First-principles data

When InGaAs2 (space group P3m1) is calculated with vdW-DF2, the bulk modulus B is 39 GPa.

When LiFeHf2O6 (space group Amm2) is calculated with r²SCAN (remark: not the ground state), the largest local spin magnetic moment μ_spin is 3.697 μB.

We ran PET-OMAD-S (machine-learned potential) on TaVS5 (space group P2/m, No. 10) (external pressure of 2 GPa) and found that its mean atomic volume is 19.2 Å3/atom.

We ran PBE+D3 on Ge2N2O (space group Cmc2_1, No. 36) (uniaxial strain ε = +1.2% along [001]) and found that its effective mass of electrons is 0.32 mₑ.